{"formula": "dihafnium selenide", "sg": "P63/mmc, #194", "xc": "r2SCAN", "area fraction of {0001} facets in the Wulff shape [%]": 27}
{"formula": "RbSbTeO6", "sg": "P-31c, #163", "case": "face: (0 0 1)", "xc": "r2SCAN", "area fraction of {0001} facets in the Wulff shape [%]": 38}
{"formula": "Sc2Nb2AlC2Cl", "sg": "P-6m2, #187", "xc": "r2SCAN", "area fraction of {0001} facets in the Wulff shape [%]": 64}